First-principles data

Q: What does PBE+U give for F8K2NiV (space group P2/c, no. 13)?
A: The formation energy is -2.9 eV/atom.

Q: What does PBE give for Co12Mo2NbTa (space group P-6m2, no. 187)?
A: The formation energy is -0.1 eV/atom.